DFT results

r2SCAN's harmonic phonons run on Ag₂BeSnSe₄ (silver beryllium tin selenide) in I4̄, no. 82 finished: zero-point shift of the gap at a fixed lattice, with r2SCAN's phonons = -43 meV, shift of the gap at 300 K at a fixed lattice, with r2SCAN's phonons = -64 meV